First-principles data

YAl3N4 [Cm, monoclinic], cobalt incorporated on the yttrium sublattice (CoY), ordered alloy by HSE06 -> d_min(Co–N), q = +3 1.82 Å, Δr(Co) from the lattice site, q = +3 0.45 Å, d_min(Co–N), q = +1 1.83 Å, Δr(Co) from the lattice site, q = +1 0.04 Å, d_min(Co–N), q = 0 1.90 Å, Δr(Co) from the lattice site, q = 0 0.03 Å
ordered Ga0.125Al0.875N [Cm, monoclinic], cobalt interstitial (Co_i), ordered alloy by DD-RSH-CAM -> d_min(Co–N), q = +2 2.03 Å, d_min(Co–N), q = +1 2.10 Å, d_min(Co–N), q = -2 1.92 Å
BN [F-43m], Co on B's site by DD-RSH-CAM -> d_min(Co–N), q = +2 1.77 Å, Δr(Co) from the lattice site, q = +2 0.01 Å, d_min(Co–N), q = +1 1.76 Å, Δr(Co) from the lattice site, q = +1 0.04 Å, d_min(Co–N), q = 0 1.78 Å, Δr(Co) from the lattice site, q = 0 0.01 Å
wurtzite indium nitride [P63mc, hexagonal], cobalt incorporated on the indium sublattice (CoIn) by HSE06 -> d_min(Co–N), q = +1 1.92 Å, Δr(Co) from the lattice site, q = +1 0.01 Å, d_min(Co–N), q = 0 1.98 Å, Δr(Co) from the lattice site, q = 0 0.01 Å
wurtzite aluminum nitride, cobalt incorporated on the aluminum sublattice (CoAl) by HSE06 -> d_min(Co–N), q = -2 2.03 Å, Δr(Co) from the lattice site, q = -2 0.07 Å
disilicon dinitride oxide (Si2ON2) [Cmc21, orthorhombic], cobalt incorporated on the silicon sublattice (CoSi) by DD-RSH-CAM -> d_min(Co–N), q = -4 2.01 Å, Δr(Co) from the lattice site, q = -4 0.43 Å
ordered In0.125Al0.875N [Cm, monoclinic], cobalt incorporated on the indium sublattice (CoIn), ordered alloy by HSE06 -> d_min(Co–N), q = +1 1.88 Å, Δr(Co) from the lattice site, q = +1 0.02 Å, d_min(Co–N), q = 0 1.92 Å, Δr(Co) from the lattice site, q = 0 0.02 Å, d_min(Co–N), q = -1 2.00 Å, Δr(Co) from the lattice site, q = -1 0.01 Å
ScAl7N8 [Cm], Co on Sc's site, an ordered alloy by HSE06 -> d_min(Co–N), q = +2 1.78 Å, Δr(Co) from the lattice site, q = +2 0.04 Å, d_min(Co–N), q = +1 1.88 Å, Δr(Co) from the lattice site, q = +1 0.05 Å, d_min(Co–N), q = 0 1.92 Å, Δr(Co) from the lattice site, q = 0 0.04 Å